DFT results

Compound & Symmetry & System & Theory & Remark & Result \\
\hline
hexagonal TiPo & #194 & (11-20) facet, 3.7 Å slab & r²SCAN & - & electronic density of states near the Fermi level (within about 0.4 eV) 1.943 states/eV per atom \\
orthorhombic Au₄Li₂Pd intermetallic & #71 & - & HSE06 & - & electronic density of states near the Fermi level (within about 0.4 eV) 0.230 states/eV per atom; ΔH_mix relative to Au₄Li₃ (Immm) and Au₄Pd₃ (Immm) -29.55 meV per atom \\
rhombohedral Ru₄Ir intermetallic & #166 & neutral interstitial N atom (Nᵢ), simulation box of 35 atoms & r²SCAN & - & electronic density of states near the Fermi level (within about 0.4 eV) 0.903 states/eV per atom \\
1T-silicon ditelluride & - & - & rev-vdW-DF2 & doubtful & electronic density of states near the Fermi level (within about 0.4 eV) 0.425 states/eV per atom \\
tetragonal WPt₉In₂ intermetallic & #123 & - & SOGGA & - & electronic density of states near the Fermi level (within about 0.4 eV) 0.516 states/eV per atom \\
tetragonal MnPd₃Al₄ intermetallic & #123 & Re atom occupying a Mn lattice site (ReMn), site fraction 1/4 & BEEF-vdW & - & electronic density of states near the Fermi level (within about 0.4 eV) 0.436 states/eV per atom; spin polarization near E_F -24.43 %; total spin moment per cell 5.427 μB; highest spin magnetic moment among all atomic sites 2.350 μB \\
Ca3Ga2Ge4 & C2/m & Al substituting for Ge (next to 1 Ga and 2 Ge), 1 in 12 & rev-vdW-DF2 & - & electronic density of states near the Fermi level (within about 0.4 eV) 0.253 states/eV per atom \\
orthorhombic Hg₄Ag₂Pd₃ intermetallic & #42 & - & r²SCAN & - & electronic density of states near the Fermi level (within about 0.4 eV) 0.324 states/eV per atom; ΔH_mix relative to Hg₄Ag₅ (I4/mmm) and Hg₄Pd₅ (I4/mmm) -22.09 meV per atom \\
HfTi2In & P4/mmm & - & rev-vdW-DF2 & - & electronic density of states near the Fermi level (within about 0.4 eV) 1.208 states/eV per atom \\
monoclinic Pd₃Cu₂In intermetallic & #12 & Mg atom occupying an In lattice site (MgIn), site fraction 1/6 & PBEsol & - & electronic density of states near the Fermi level (within about 0.4 eV) 0.303 states/eV per atom \\
rhombohedral niobium manganese germanide (Nb₂Mn₃Ge) & #166 & neutral Ge vacancy (VGe), simulation box of 24 atoms & HSE06 & - & electronic density of states near the Fermi level (within about 0.4 eV) 0.676 states/eV per atom; spin polarization near E_F 12.39 %; highest spin magnetic moment among all atomic sites 3.814 μB \\
tetragonal CaRhGa₃ intermetallic & #107 & - & PBEsol & - & electronic density of states near the Fermi level (within about 0.4 eV) 0.473 states/eV per atom \\
triclinic Fe₄Rh₄Ni₅ intermetallic & #2 & neutral Fe-on-Rh antisite (FeRh), simulation box of 26 atoms & HSE06 & - & electronic density of states near the Fermi level (within about 0.4 eV) 0.312 states/eV per atom; spin polarization near E_F -33.80 %; total spin moment per cell 43.93 μB; highest spin magnetic moment among all atomic sites 3.538 μB \\
hexagonal yttrium nickel germanide (Y₂NiGe₃) & #191 & - & TM & - & electronic density of states near the Fermi level (within about 0.4 eV) 0.388 states/eV per atom \\
Hf2Zr2Se4Te3S & Cm & - & r2SCAN+D3(BJ) & - & electronic density of states near the Fermi level (within about 0.4 eV) 0.169 states/eV per atom \\
Ni2In3 & P-3m1 & Sc substituting for Ni, 16.7% Sc & HSE06 & - & electronic density of states near the Fermi level (within about 0.4 eV) 0.310 states/eV per atom \\
MnP-type PdSi & Pnma & Ge substituting for Si, 1 in 16 & HSE12s & - & electronic density of states near the Fermi level (within about 0.4 eV) 0.225 states/eV per atom \\
Y2FeC4 & Ibam & neutral C vacancy (7-fold site), 28-atom cell & HSE06 & - & electronic density of states near the Fermi level (within about 0.4 eV) 0.248 states/eV per atom \\
tetragonal ordered Ta₀.₆Nb₀.₄ & #139 & - & MS-PBEl & - & electronic density of states near the Fermi level (within about 0.4 eV) 1.347 states/eV per atom \\
tetragonal Ni₇As₂Te & #139 & Zn atom occupying a Ni lattice site (ZnNi) (12-fold site), 2.86% Zn substitution & PBEsol & - & electronic density of states near the Fermi level (within about 0.4 eV) 0.723 states/eV per atom \\
monoclinic tungsten antimonide (W₂Sb₃) & #12 & - & SOGGA & - & electronic density of states near the Fermi level (within about 0.4 eV) 0.486 states/eV per atom \\
tetragonal hafnium tantalum vanadium germanide (HfTaV₂Ge₂) & #99 & Ti atom occupying a Hf lattice site (Ti(Hf)), site fraction 1/4 & PBEsol & - & electronic density of states near the Fermi level (within about 0.4 eV) 0.496 states/eV per atom \\
monoclinic La₂Au₇Al₃ intermetallic & #10 & neutral interstitial B atom (Bᵢ), simulation box of 24 atoms & r2SCAN+SOC & - & electronic density of states near the Fermi level (within about 0.4 eV) 0.388 states/eV per atom \\
monoclinic Sr₃Ag₁₁ intermetallic & #12 & K atom occupying a Sr lattice site (KSr) (16-fold site), site fraction 1/6 & HSE12s & - & electronic density of states near the Fermi level (within about 0.4 eV) 0.300 states/eV per atom \\
tetragonal magnesium silver zinc selenide (MgAgZn₂Se₄) & #121 & Hg atom occupying a Zn lattice site (HgZn), site fraction 1/8 & r2SCAN+SOC & - & electronic density of states near the Fermi level (within about 0.4 eV) 0.514 states/eV per atom \\
orthorhombic HfTiBi intermetallic & #62 & - & r2SCAN+SOC & - & electronic density of states near the Fermi level (within about 0.4 eV) 0.733 states/eV per atom \\
V4TiNbGa4 & P4/m & - & optB86b-vdW & - & electronic density of states near the Fermi level (within about 0.4 eV) 0.746 states/eV per atom \\
Cu2Al3 & P-3m1 & Be substituting for Al (6-fold site), 1 in 18 & HSE12s & - & electronic density of states near the Fermi level (within about 0.4 eV) 0.226 states/eV per atom \\
Hf5Te4 & I4/m & Ba substituting for Hf (12-fold site), 1 in 15 & HSE12 & - & electronic density of states near the Fermi level (within about 0.4 eV) 0.429 states/eV per atom \\
tetragonal HfIrRhSn intermetallic & #119 & Zr atom occupying a Hf lattice site (ZrHf), site fraction 1/8 & HSEsol & doubtful & electronic density of states near the Fermi level (within about 0.4 eV) 0.131 states/eV per atom \\
CoAl3 & P-3m1 & neutral Al vacancy (12-fold site), 36-atom cell & r2SCAN+rVV10 & - & electronic density of states near the Fermi level (within about 0.4 eV) 0.494 states/eV per atom; spin polarization near E_F -27.59 %; highest spin magnetic moment among all atomic sites 1.080 μB \\
monoclinic SrAuSbSe₃ & #11 & neutral Au vacancy (VAu), simulation box of 24 atoms & HSEsol & - & electronic density of states near the Fermi level (within about 0.4 eV) 0.076 states/eV per atom \\